With r2SCAN, we obtain for CaYGa3 [Cmcm] a product of resistivity and electron mean free path along the least favourable axis of 63.3 ×10⁻¹⁶ Ω m².
With r2SCAN, we obtain for Pd2CuZn [P4/mmm] a product of resistivity and electron mean free path along the least favourable axis of 16.7 ×10⁻¹⁶ Ω m².
Calculations on Nb5P4 [I4/m] with r2SCAN yield a product of resistivity and electron mean free path along the least favourable axis of 42.0 ×10⁻¹⁶ Ω m².
With r2SCAN, we obtain for Au5Cu2Zn [I4/mmm] a product of resistivity and electron mean free path along the least favourable axis of 10.2 ×10⁻¹⁶ Ω m².